Calculated properties

Task: estimate the HSE12 result for the (001) surface of K2TlBr3 [Immm] (7.0 Å film).
Answer: computed direct band gap 4.612 eV

Q: What does HSE06 give for the (11-20) surface of InGaAlAs3 [P3m1] (4.1 Å film)?
A: The computed direct band gap is 2.568 eV.

Q: What does HSEsol give for ordered AlP0.25As0.25Sb0.5 [Cm, no. 8]?
A: The computed direct band gap is 1.599 eV.

Task: estimate the r2SCAN-L result for Cd2ZnSeTe2 [Cm, no. 8].
Answer: computed direct band gap 0.999 eV

Q: What does HSE12 give for ordered Na0.8Li0.2I(100) surface [Immm, no. 71] (6.7 Å film)?
A: The computed direct band gap is 4.224 eV.

Q: What does HSE06 give for BeCdSn2As4(100) surface [I-4, no. 82] (5.8 Å film)?
A: The computed direct band gap is 1.183 eV.

Q: What does PBEsol give for Sr2AsCl(11-20) surface [R-3m, no. 166] (11.1 Å film)?
A: The computed direct band gap is 0.783 eV.

Task: estimate the HSE12s result for SrMg2P2 [P-3m1, no. 164].
Answer: computed direct band gap 2.944 eV

Task: estimate the r²SCAN result for CaSn2S3(110) surface [I4/mmm, no. 139] (5.7 Å film).
Answer: computed direct band gap 2.058 eV

Q: What does HSE06 give for CsLiPbSe2(100) surface [C2/m, no. 12] (7.6 Å film)?
A: The computed direct band gap is 2.365 eV.

Task: estimate the r²SCAN result for the (100) surface of Ag2TeI4 [I4/m] (12.0 Å film).
Answer: computed direct band gap 1.196 eV

Task: estimate the HSE06+D3 result for a sheet of HfZrS2Se2 [P21/m] (4 layers).
Answer: computed direct band gap 1.450 eV